Calculated properties

According to HSE06-D3//r2SCAN+rVV10, AlMe2Cl adsorbed on Si(111), with one OH on each top Si atom (molecularly adsorbed at 0.87 per nm²) (remark: not checked against measurements; an idealized termination; counts from the monomer, though the vapour can be largely dimers) has an energy of adsorption, negative when adsorption is favorable of -1.60 eV. According to r2SCAN+rVV10//rev-vdW-DF2, O3 on Ir(111) in the presence of preadsorbed acac (3.1 ligands/nm²) (1.61 nm² cell, acac: acetylacetonate) (remark: the same calculation in rev-vdW-DF2 missed its lab check on clean surfaces; the layer rearranges into a higher form than its reference, and a lower one may exist; an adsorbed state may be short-lived; it may split as it lands; the layer has a lower arrangement that the search missed; the search may have missed a lower arrangement of the layer) has an Ead (negative = bound) of -3.18 eV. At the ωB97M-V//r2SCAN+rVV10 level, Zr(NEtMe)4 adsorbed on amorphous Al2O3 with 7.2 F per nm² (molecularly adsorbed at 0.45 per nm²) (remark: not checked against measurements; one small patch, and a learned potential made the glass; the surface is metastable, as it has a lower form) shows an energy of adsorption, negative when adsorption is favorable of -2.90 eV. At the RPA@PBEsol//r2SCAN+rVV10 level, EtOH adsorbed on α-cristobalite SiO2(101) with 2.4 OSiMe3 and 2.4 OH per nm² (molecularly adsorbed at 0.61 per nm²) (remark: not checked against measurements; one of several forms of this termination) shows an energy of adsorption, negative when adsorption is favorable of -0.61 eV. According to rev-vdW-DF2//r2SCAN+rVV10, atomic Br adsorbed on a free monolayer of MoS2 (surface concentration 0.72E14 cm-2) (remark: not checked against measurements) has an energy of adsorption, negative when adsorption is favorable of -0.81 eV and an adsorption energy per half Br2 molecule consumed, free Br2 as reference of 0.43 eV. At the HSE06-D3//r2SCAN+rVV10 level, Hf(NMe2)4 adsorbed on fluorinated β-Ga2O3(010), with 2.9 terminal F and 8.7 bridging F per nm² (coverage 0.73 per nm², intact) (remark: not checked against measurements; the surface is metastable, as it has a lower form; a bond of the surface opens) shows an energy of adsorption, negative when adsorption is favorable of -3.79 eV. At the optB88-vdW//rev-vdW-DF2 level, Zn(C2H5)2 adsorbed on Mo(110) precovered with 10.7 F per nm² (1.12 nm² cell) (remark: the same calculation in rev-vdW-DF2 missed its lab check on clean surfaces; the layer rearranges into a higher form than its reference, and a lower one may exist; an adsorbed state may be short-lived; the layer has a lower arrangement that the search missed) shows an Ead (negative = bound) of -1.48 eV. At the r2SCAN+rVV10 level, SiH4 adsorbed on AlN(10-10), with one NH2 on each top Al and one H on each top N (coverage 1.08 per nm², intact) (remark: not checked against measurements) shows an energy of adsorption, negative when adsorption is favorable of -0.26 eV. At the rev-vdW-DF2 level, CO2 adsorbed on Al-terminated θ-CuAl2(001) (remark: this method missed its lab check) shows an Ead (negative = bound) of -1.43 eV and a ΔEf (vs. H2O(g), CH4(g), H2(g)) of 0.55 eV. At the ωB97M-V//r2SCAN+rVV10 level, atomic Cl on the bare (001) surface of monoclinic WO3 (surface concentration 0.92E14 cm-2) (remark: not checked against measurements) shows an energy of adsorption, negative when adsorption is favorable of -0.35 eV and an adsorption energy per half Cl2 molecule consumed, free Cl2 as reference of 0.90 eV. At the rev-vdW-DF2 level, CH3CH2CH3 adsorbed on Si-terminated TaSi2(10-12) (remark: this method missed its lab check) shows an Ead (negative = bound) of -0.32 eV and a formation energy w.r.t. CH4(g) + H2(g) of 1.01 eV. At the HSE06-D3//r2SCAN+rVV10 level, atomic N on the β-Si3N4(0001) surface carrying 6.0 OH and 6.0 NH per nm² (surface concentration 0.67E14 cm-2) (remark: not checked against measurements; the surface is metastable, as it has a lower form; a bond of the surface opens) shows an energy of adsorption, negative when adsorption is favorable of -1.36 eV and an adsorption energy per half N2 molecule consumed, free N2 as reference of 3.55 eV. At the ωB97M-V//r2SCAN+rVV10 level, O2 adsorbed on amorphous Si2N2O with 1.7 NH2, 3.4 OH and 3.4 NH per nm² (coverage 0.85 per nm², intact) (remark: not checked against measurements; one small patch, and a learned potential made the glass; the surface is metastable, as it has a lower form; at best metastable, as a reacted form is lower in r2SCAN+rVV10) shows an energy of adsorption, negative when adsorption is favorable of -0.17 eV. At the RPBE-D3//r2SCAN+rVV10 level, SiF2 adsorbed on bare monoclinic HfO2(-111) (coverage 0.76 per nm², intact) (remark: not checked against measurements; a bond of the surface opens) shows an energy of adsorption, negative when adsorption is favorable of 0.21 eV. According to optB88-vdW//rev-vdW-DF2, surface-bound Al(N(CH3)2)Br2 on Al3Sc (111), Al/Sc-terminated (remark: the same calculation in rev-vdW-DF2 missed its lab check) has an Ead (negative = bound) of -2.15 eV and a formation energy referenced to solid Al and gas-phase HBr, CH4, NH3 and H2 of -2.96 eV. According to r2SCAN+rVV10//rev-vdW-DF2, CH3F/NiSi2(111) (Si-terminated) (remark: the same calculation in rev-vdW-DF2 missed its lab check) has an Ead (negative = bound) of -0.18 eV and a ΔEf (vs. CH4(g), HF(g), H2(g)) of 1.02 eV. At the RPBE//rev-vdW-DF2 level, SiCl2I2 on Ni-terminated δ-Ni2Si(100), axes b < a < c (remark: the same calculation in rev-vdW-DF2 missed its lab check; some starts fell apart, so it may be short-lived) shows an Ead (negative = bound) of -0.51 eV and an E_form using HCl, SiH4, HI and H2 gases as references of -3.01 eV. According to HSE06-D3//r2SCAN+rVV10, benzaldehyde adsorbed on hydroxylated anatase TiO2(001), with 4.7 terminal OH per nm² (molecularly adsorbed at 0.78 per nm²) (remark: not checked against measurements; the real surface's reconstruction is left out) has an energy of adsorption, negative when adsorption is favorable of -1.07 eV. According to ωB97M-V//r2SCAN+rVV10, Ta(NtBu)(NEt2)3 adsorbed on bare Cu2O(111) (coverage 0.81 per nm², intact) (remark: not checked against measurements; the surface is metastable, as it has a lower form) has an energy of adsorption, negative when adsorption is favorable of -3.02 eV. According to r2SCAN+rVV10, H2Se/H/Si0.5Ge0.5(100)-(2×1) with 1 ML H, i.e. one H per surface dimer atom (molecularly adsorbed at 0.82 per nm²) (remark: not checked against measurements; one random arrangement of the alloy) has an energy of adsorption, negative when adsorption is favorable of -0.22 eV. According to r2SCAN+rVV10, OH on the bare InP(110) surface (molecularly adsorbed at 0.68 per nm²) (remark: this method missed its lab check) has an energy of adsorption, negative when adsorption is favorable of -2.24 eV. According to rev-vdW-DF2//r2SCAN+rVV10, Ta(NtBu)(NEt2)3 adsorbed on hydroxylated monoclinic ZrO2(-111), with 4.5 bridging OH per nm² (coverage 0.56 per nm², intact) (remark: not checked against measurements) has an energy of adsorption, negative when adsorption is favorable of -1.17 eV. According to vdW-DF2, trifluoroacetylacetone (enol) adsorbed on bare Ru(0001) (molecularly adsorbed at 0.99 per nm²) (remark: the same calculation in r2SCAN+rVV10 missed its lab check) has an energy of adsorption, negative when adsorption is favorable of -0.96 eV. According to r2SCAN+rVV10, EtSH adsorbed on bare NiAl(110) (coverage 1.08 per nm², intact) (remark: this method missed its lab check) has an energy of adsorption, negative when adsorption is favorable of -0.82 eV.